First-principles data

optB88-vdW//rev-vdW-DF2 predicts that the reaction Rh(acac)(cod)* → Rh(acac)* + cod* on Rh(111) precovered with 3.8 NH per nm² (1.57 nm² cell, acac: acetylacetonate, cod: 1,5-cyclooctadiene) (remark: the same calculation in rev-vdW-DF2 missed its lab check on clean surfaces' barriers; the clean surface's value is doubtful; DFT didn't follow the whole path) has a change in transition-state energy from the clean surface, with both energies relative to the gas of 1.14 eV.
rev-vdW-DF2 gives the dissociation of adsorbed MoCl₄ into adsorbed MoCl₃ and Cl on Cl-precovered Mo(110) (8.0 Cl atoms per nm²) (slab cell with a surface area of 1.12 nm²) (remark: this method missed its lab check on clean surfaces' barriers; the barrier may be far too high, as the path may not begin at the reactant's lowest pose) a change in transition-state energy from the clean surface, with both energies relative to the gas of 5.26 eV.
rev-vdW-DF2 predicts that the reaction Ru(CH2CHCHCH2)(PhEt)* → Ru(CH2CHCHCH2)* + PhEt* on Ru(0001) precovered with 1.3 PhEt per nm² (1.59 nm² cell, PhEt: ethylbenzene) (remark: this method missed its lab check on clean surfaces' barriers; the clean surface was searched harder than the layer; an earlier saddle may be higher) has a change in transition-state energy from the clean surface, with both energies relative to the gas of 0.73 eV.
r2SCAN+rVV10//rev-vdW-DF2 predicts that the reaction Si2Cl6* → SiCl2SiCl3* + Cl* on Si-terminated CoSi2(111) precovered with 2.7 Co per nm² (1.12 nm² cell) (remark: the same calculation in rev-vdW-DF2 missed its lab check on clean surfaces' barriers; may include the slab's own magnetism; DFT didn't follow the whole path; the saddle is mainly another motion than the bond's breaking; it binds differently on the clean surface) has a change in transition-state energy from the clean surface, with both energies relative to the gas of -1.11 eV.
rev-vdW-DF2 gives the reaction Cu(acac)2* → Cu(acac)* + acac* on Al-terminated θ-CuAl2(001) precovered with 15.9 Al per nm² (1.83 nm² cell, acac: acetylacetonate) (remark: this method missed its lab check on clean surfaces' barriers; the saddle is mainly another motion than the bond's breaking; the clean surface's value is doubtful) a change in transition-state energy from the clean surface, with both energies relative to the gas of -0.10 eV.
r2SCAN+rVV10//rev-vdW-DF2 predicts that the reaction Ni(PF3)4* → Ni(PF3)3* + PF3* on Al/Ni-terminated NiAl(110) precovered with 4.9 Al(CH3) per nm² (slab cell with a surface area of 1.64 nm²) (remark: the same calculation in rev-vdW-DF2 missed its lab check on clean surfaces' barriers; only an estimate, as no saddle converged; the clean surface's cell may differ in width) has a change in transition-state energy from the clean surface, with both energies relative to the gas of -1.08 eV.
RPBE//rev-vdW-DF2 gives the elementary step *H₂ → 2 *H on Ir(111) in the presence of 2.5 adsorbed EtCp per nm² (slab cell with a surface area of 1.61 nm²) (remark: the saddle is mainly another motion than the bond's breaking; the clean surface's cell may differ in width; the clean surface's value is doubtful) a change in transition-state energy from the clean surface, with both energies relative to the gas of 0.62 eV.